{"compound": "rubidium cobalt selenide (RbCo2Se2)", "space_group": "I4/mmm", "system": "(101)-oriented surface, 7.4 Å film", "method": "HSE06", "remark": "doubtful: it includes the strain energy of another functional's geometry", "surface energy [J/m2]": 0.4}
{"compound": "FeCoNi", "space_group": "P4/mmm", "system": "(110) surface, 6.9 Å film", "method": "r²SCAN", "surface energy [J/m2]": 2.4}
{"compound": "copper gold oxide (CuAuO2)", "space_group": "P63/mmc", "system": "(10-10)-oriented surface, 7.7 Å film", "method": "GGA-PBEsol", "surface energy [J/m2]": 0.4}
{"compound": "intermetallic LaPd4Sn2(101) surface", "space_group": "I4/mcm", "system": "5.8 Å film", "method": "GGA-PBEsol", "surface energy [J/m2]": 1.2}
{"compound": "InGa2P2Sb", "space_group": "Imm2", "system": "(010) surface, 10.3 Å film", "method": "r2SCAN+rVV10", "surface energy [J/m2]": 0.8}
{"compound": "intermetallic LaAgCu(100) surface", "space_group": "C2/m", "system": "8.1 Å film", "method": "HSE06", "remark": "doubtful: it includes the strain energy of another functional's geometry", "surface energy [J/m2]": 1.1}
{"compound": "ScCrO3", "space_group": "Pnma", "system": "(001) surface, 7.5 Å film", "method": "rigid-ion Morse (force field)", "remark": "not the ground state", "surface energy [J/m2]": 2.4}
{"compound": "strontium silver telluride (SrAg2Te2)", "space_group": "C2/c", "system": "(010)-oriented surface, 8.8 Å film", "method": "optPBE-vdW", "remark": "doubtful: it includes the strain energy of another functional's geometry", "surface energy [J/m2]": 0.5}
{"compound": "intermetallic V2Ir3Zn(101) surface", "space_group": "P4/mmm", "system": "10.7 Å film", "method": "HSE06", "remark": "doubtful: it includes the strain energy of another functional's geometry", "surface energy [J/m2]": 2.5}
{"compound": "intermetallic CoCu2Al(010) surface", "space_group": "C2/m", "system": "8.1 Å film", "method": "PET-OMat-S (machine-learned potential)", "surface energy [J/m2]": 1.9}
{"compound": "cadmium zinc oxide (CdZn4O5)", "space_group": "I-4", "system": "(100)-oriented surface, 7.3 Å film", "method": "HSE03", "remark": "doubtful: it includes the strain energy of another functional's geometry", "surface energy [J/m2]": 1.5}
{"compound": "Sr3Au2Ge2", "space_group": "C2/m", "system": "(001) surface, 14.5 Å film", "method": "GGA-PBEsol", "surface energy [J/m2]": 0.8}
{"compound": "intermetallic Fe5Pt5Pd2(100) surface", "space_group": "C2/m", "system": "6.0 Å film", "method": "GGA-PBEsol", "surface energy [J/m2]": 2.4}
{"compound": "CdIn4As4Se", "space_group": "R3m", "system": "(11-20) surface, 8.6 Å film", "method": "GGA-PBEsol", "surface energy [J/m2]": 0.5}
{"compound": "Ga4BNP4(010) surface", "space_group": "Cm", "system": "3.6 Å film", "method": "HSE03", "remark": "doubtful: it includes the strain energy of another functional's geometry", "surface energy [J/m2]": 0.4}
{"compound": "CrB-type MnB(001) surface", "system": "8.8 Å film", "method": "PET-OMat-S (machine-learned potential)", "surface energy [J/m2]": 3.1}
{"compound": "intermetallic CaY4Rh5(101) surface", "space_group": "P4/mmm", "system": "10.0 Å film", "method": "SevenNet-0 (machine-learned potential)", "surface energy [J/m2]": 1.5}
{"compound": "CaMg4Au2", "space_group": "P42/mnm", "system": "(001) surface, 6.7 Å film", "method": "PET-MAD-S 1.6 (machine-learned potential)", "surface energy [J/m2]": 1.0}
{"compound": "strontium nickel phosphide (SrNi4P2)", "space_group": "P42/mnm", "system": "(001)-oriented surface, 8.7 Å film", "method": "r²SCAN", "surface energy [J/m2]": 1.4}
{"compound": "Rh2NiZn3", "space_group": "P-3m1", "system": "(10-10) surface, 7.2 Å film", "method": "MACE-MPA-0 (machine-learned potential)", "surface energy [J/m2]": 1.7}
{"compound": "CsVSSe2(010) surface", "space_group": "P-1", "system": "13.1 Å film", "method": "r²SCAN", "surface energy [J/m2]": 0.3}
{"compound": "RaAg2SnSe4", "space_group": "I222", "system": "(001) surface, 8.5 Å film", "method": "GGA-PBEsol", "surface energy [J/m2]": 0.3}
{"compound": "MgIrZn2", "space_group": "I4/mmm", "system": "(100) surface, 7.6 Å film", "method": "MACE-MPA-0 (machine-learned potential)", "surface energy [J/m2]": 1.3}
{"compound": "intermetallic MgZrRuRh(110) surface", "space_group": "F-43m", "system": "6.7 Å film", "method": "HSE03", "remark": "doubtful: it includes the strain energy of another functional's geometry", "surface energy [J/m2]": 2.0}